Calculated properties

Formula, Case, Method, Remark, Result
m-hafnium dioxide, "Si–Al complex (Si_Hf–Al_Hf), charge 0, spin 1/2, about C1 symmetry, nucleus: O with 1 O at 2.13 Å and 3 Hf at 2.14 to 2.20 Å, with the most spin", PBEsol on HSE06 geometries, "a lower, rearranged state exists", ¹⁷O isotropic hyperfine coupling constant -54.4 MHz; ¹⁷O dipolar hyperfine coupling T (A∥ = a_iso + 2T) -77.5 MHz; eQV_zz/h at the ¹⁷O nucleus -6.33 MHz; Voronoi spin population of the atom 0.489 electrons
oxidative addition Ir(CH2CHCH2)(CO)2(g) + CH3OH(g) → IrH(CH2CHCH2)(CH3O)(CO)2(g), -, CCSD(T)//ωB97X-D3(BJ), "the same calculation in ωB97M-V missed its lab check on activation energies; its basis overbinds saddles with such heavy atoms, so the barrier is probably too low", "enthalpy of activation at 298 K (singlet pathway, from separated reactants) 126.9 kJ mol⁻¹"